amorphous InGaZnO₄ with a low mass density of 5.53 g cm⁻³, O atom (bonded to 2 Ga and 1 Zn; 1.77 Å from the defect) at interstitial H (charge -1; as a hydroxyl; nearest metals Ga at 2.4 Å, In at 2.6 Å, In at 2.8 Å, Ga at 2.8 Å and In at 2.8 Å) by HSE06 on r²SCAN geometries (remark: such values missed their lab check; a learned potential made the glass; the structure isn't a minimum in HSE06; metals trap two of the electrons, and in HSE06 such forms are almost never as stable as charge +1; includes a lasting rearrangement of the glass) → ¹⁷O quadrupole coupling constant (C_Q) 4.80 MHz